Calculations on one impact of a neutral 12 eV He atom on bare silicon (100) with p(2×2) dimer buckling (normal incidence, impact parameters 1.79 Å to top-layer Si and 0.84 Å to Si at depth 1.4 Å, slab at 0 K, depth measured from the topmost host atom, positive inward) with r2SCAN molecular dynamics (remark: one trajectory, not a mean) yield a projectile kinetic energy at 18.8 fs of 6.16 eV, a projectile kinetic energy at 22.6 fs of 5.37 eV, a projectile kinetic energy at 28.7 fs of 4.42 eV, a projectile kinetic energy at 35.2 fs of 6.84 eV, a projectile kinetic energy at 41.9 fs of 8.57 eV and a projectile kinetic energy at 48.2 fs of 8.73 eV. With r2SCAN molecular dynamics, we obtain for one impact of a neutral 25 eV Ar atom on fluorinated monoclinic HfO2(-111), with 18.3 F per nm² (incident along the normal, on a line that passes 1.14 Å from F 1.0 Å above the top and 1.30 Å from Hf 0.5 Å below the top, slab at 0 K, depths below the host's highest atom, negative above it) (remark: one trajectory, not a mean) a projectile kinetic energy at 37.3 fs of 5.71 eV, a projectile kinetic energy at 56.1 fs of 1.74 eV, a projectile kinetic energy at 98.1 fs of 2.91 eV, a projectile kinetic energy at 116.1 fs of 3.09 eV, a projectile kinetic energy at 134.1 fs of 3.11 eV and a projectile kinetic energy at 170.1 fs of 3.10 eV.